Computed values

Crystal	Symmetry	System	Method	Remark	Result
trigonal Ag2AuCl3	P-3m1	-	PBE	doubtful: it includes the strain energy of another functional's geometry	enthalpy of formation -0.2 eV atom⁻¹
Ge3Si	P63mc	-2.4% biaxial strain in the (0001) plane	MACE-MPA-0 (machine-learned potential)	without LO-TO splitting	highest phonon wavenumber at q = 0 (without LO–TO splitting) 362 cm-1
orthorhombic PdCo2B	Pnma	with the lattice vectors of FeCo2B	PBEsol	-	mean nearest-neighbor separation 2.001 Å; mean distance d_avg of the 2 nearest atoms from the Pd site 2.124 Å
Nb2CN	Pmmn	+2% uniaxial strain along [001]	PW91	-	density of states N(E) averaged over approximately E_F ± 0.2 eV 0.422 states/eV per atom